Benchmark for TlSe-type KInS2

Lattice constant a. Calculations give 7.875 Å with hybrid DFT (HSE06) and 7.812 Å with DFT (r2SCAN). In the lab it is 7.769 Å (TlSe type, normal conditions).

Lattice constant c. Calculations give 6.718 Å with DFT (r2SCAN) and 6.729 Å with hybrid DFT (HSE06). In the lab it is 6.672 Å (TlSe type, 298 K).